DFT results

At the DFT-r2SCAN level, Ca1 In2 O2 in Cm shows a calculated density of 5.98 g/cc, a formation energy with respect to competing phases of 42 meV per atom, a cohesive energy per atom of 4.39 eV/atom and an electronic density of states at the Fermi level N(E_F) of 0.12 per eV per atom. According to the RPA on the bulk modulus (on r2SCAN's orbitals), TaNb3N4 in P63/mmc has a random phase approximation (RPA) bulk modulus B of 338 GPa. According to r2SCAN+rVV10, Ag1 Br3 Hg1 in Pmn2₁ has a shear modulus of 8 GPa and a Young's modulus of elasticity of 21 GPa. According to DFT-r2SCAN, Co6B in Pbcm has a maximum magnetic moment on an individual atom of 1.98 μ_B, a magnetisation μ_0M of 1.63 T, a modulus of the electron spin polarization P(E_F) of 60 % and a FM stabilisation energy against the most favourable competing order of 119 meV per magnetic atom. At the DFT-r2SCAN level, Li3 Nb1 O4 in P1̄ shows a calculated density of 3.32 g/cc, a formation energy with respect to competing phases of 67 meV per atom and a cohesive energy per atom of 5.38 eV/atom. At the PBEsol+DMFT at 600 K with a fixed double counting, paramagnetic level, Fe6 Ga5 Nb1 in Cmmm (double counting: fixed, bands: pbesol, kelvin: 600) shows a PM-state E_gap (DMFT) of 0.0 eV, a DFT+DMFT mass enhancement factor of 2.00, a Sommerfeld coefficient γ per formula unit from DMFT of 76.8 mJ/(mol K²), a largest dynamically screened local magnetic moment along a single axis in the paramagnetic phase (DMFT) of 0.90 μ_B and a largest instantaneous local magnetic moment along one axis from DMFT of 1.93 μ_B. At the DFT-r2SCAN level, Fe1 La2 N3 Si1 Ti1 in P2₁/m shows a maximum magnetic moment on an individual atom of 2.34 μ_B, a magnetisation μ_0M of 0.00 T, a modulus of the electron spin polarization P(E_F) of 0.00 % and a FM stabilisation energy against the most favourable competing order of -52 meV per magnetic atom. According to r2SCAN+U, Er1 Ni2 O5 Sc1 in P2₁/c (remark: 4f moments left out) has a maximum magnetic moment on an individual atom of 1.67 μ_B, a magnetisation μ_0M of 0.00 T and a FM stabilisation energy against the most favourable competing order of -36 meV per magnetic atom. According to r2SCAN+rVV10, PtC in P3 has a calculated density of 14.07 g/cc, a formation energy with respect to competing phases of 71 meV per atom, a cohesive energy per atom of 6.84 eV/atom and an electronic density of states at the Fermi level N(E_F) of 0.85 per eV per atom. At the DFT-r2SCAN level, Bi1 Ga5 Ge2 in P1 shows a calculated density of 6.12 g/cc, a formation energy with respect to competing phases of 112 meV per atom, a cohesive energy per atom of 2.92 eV/atom and an electronic density of states at the Fermi level N(E_F) of 0.04 per eV per atom. At the r2SCAN+rVV10 level, Ca1 I2 in P4₂/mnm shows a calculated density of 3.90 g/cc, a formation energy with respect to competing phases of 44 meV per atom and a cohesive energy per atom of 3.51 eV/atom. As measured, Ca1 I2 (P-3m1) has a cohesive energy of 227.5 kcal/mol (298 K). As measured, Ca1 I2 (hexagonal, P-3m1) has a density of 4 g/cm³. At the r2SCAN+rVV10 level, In1 P1 S2 Si1 in P2₁/m shows a formation energy per atom of -0.41 eV/atom. At the AFQMC on cohesion (against r2SCAN) level, α-B in R-3m shows a ΔE_coh (AFQMC − DFT) of -0.22 eV/atom. At the isotropic Eliashberg theory in r2SCAN level, Sc6CdGaC2 in Fm-3m shows a T_c obtained from the isotropic Eliashberg equations with the r²SCAN functional of 0.2 K. According to r2SCAN+rVV10, Cu3 O5 Sn2 in P1 (remark: the magnetic order is undecided) has a net magnetization of 0.01 Bohr magnetons per atom. At the DFT-r2SCAN level, C2 Ta2 W1 in P4/nmm shows an atomic volume of 12.2 Å³/atom.